Simulation summary

Q: What does PBEsol ΔSCF on HSE06 geometries give for an O atom (bonded to 1 H at 0.98 Å, 1 Ga at 1.87 Å, 1 Zn at 2.22 Å and 1 In at 2.30 Å; bonded to the added H; 2.3 Å into the amorphous InGaZn4O7 from the interface) at a Zn vacancy with added H (charge +2; spin moment 1 μB; 2.5 Å into the amorphous InGaZn4O7 from the interface) in a stack of amorphous HfO2 on amorphous InGaZn4O7 (remark: atoms' shifts narrowly missed their lab check; one small model of the interface; the mean of any spin-split line; includes a wider rearrangement of the stack; atoms move off their sites; the passivant doesn't stay bonded at the defect)?
A: The O 1s core-level shift relative to the same atom in the defect-free structure is 1.47 eV.